Formula & Space group & Case & Method & Remark & Net spin on the atom (in its Voronoi cell) [electrons] \\
\hline
diamond cubic Si & Fd$\bar{3}$m & point defect $\mathrm{Mn_{Si}}$, charge 0, spin 3/2, about C3v symmetry, nucleus: Si with 4 Si at 2.35 to 2.37 Å, 3.84 Å from the atom with the most spin, mean of 6 alike & DD-PBE0 on HSE06 geometries & may be spin-contaminated & -0.014 \\